First-principles data

When AlN in the flat-layer P6_3/mmc-type hexagonal structure (planarity imposed), 4.17% of cation sites occupied by B (on a wurtzite-phase (0001) template at -3% epitaxial strain, single quasirandom Al46B2N48 supercell) is calculated with HSE06 on r2SCAN+rVV10 geometries (remark: not checked against measurements), the valence band maximum relative to that of the wurtzite film, aligned at the anions is 1.01 eV and the conduction-band edge referenced to that of the wurtzite film, with anion-site alignment is 0.12 eV.

When interstitial carbon next to oxygen on a lattice site (C_i–O_C) in cubic diamond (carbon) (minimum-energy configuration at every charge state) is calculated with DD-r2SCAN, the lowest principal elastic dipole moment at charge 0 (positive sign: defect expands the lattice) is 7.2 eV, the second-largest principal component of the elastic dipole tensor for charge state 0 (positive if the defect expands the lattice) is 10.3 eV and the P_1 in the 0 charge state (elastic dipole principal values ordered P_1 ≥ P_2 ≥ P_3, positive for dilatation of the crystal) is 68.5 eV.

When Br atom loss from gaseous MoOBr2 to form MoOBr is calculated with B2GP-PLYP-D3(BJ)//ωB97X-D3(BJ) (remark: not checked against measurements), the 0 K bond dissociation energy is 3.91 eV.

We ran r2SCAN-D4//ωB97X-D3(BJ) on the gas-phase dissociative ionization e⁻ + TeH(SMe) → Te(SMe) + H⁺ + 2 e⁻ (remark: not checked against measurements) and found that its thermochemical threshold at 0 K is 16.03 eV.

When an In atom (bonded to 6 O at 2.11 to 2.46 Å) in amorphous In-Ga-Zn oxide (In:Ga:Zn = 2:1:1) (defect-free, quenched sample 7) is calculated with HSE06 on r2SCAN geometries (remark: such values missed their lab check, which had only other elements; a learned potential made the glass), the ¹¹⁵In NMR quadrupolar coupling parameter C_Q is 175 MHz.

When substitutional arsenic on the nitrogen site (AsN) in beta-trisilicon tetranitride (6h position of the nitrogen sublattice, defect charge +2, arsenic moved off the lattice site as in a vacancy-interstitial complex, 1×10^20 defects per cm³, scattering by free carriers omitted, mean over crystal directions) is calculated with r2SCAN + T-matrix and Boltzmann transport (remark: this method missed its lab check on dopants that give free carriers; this method makes the pure crystal's conductivity far too high), the κ_lat at 300 K with the defects modeled as pure mass disorder is 99.6 W/(m K).

We ran r2SCAN-D4//PBE0-D3(BJ) on the gas-phase reaction Mg(acac)2(NCMe) → Mg(acac)2 + MeCN (NCMe: acetonitrile, acac: acetylacetonato) (remark: not checked against measurements) and found that its bond dissociation enthalpy at 298 K is 29.9 kJ/mol.

We ran HSE on hexagonal wurtzite GaN (stress-free, single domain) (remark: not checked against measurements) and found that its stress-form piezoelectric constant (e33) is 0.77 C/m², its stress-form piezoelectric constant (e31) is -0.42 C/m², its stress-form piezoelectric constant (e15) is -0.30 C/m² and its piezoelectric modulus e31,f of a laterally clamped film is -0.61 C/m².